First-principles data

We ran r2SCAN+rVV10 on a 2D sheet of At2Pb in #166 (1 layer) and found that its electron affinity (EA) is 3.71 eV.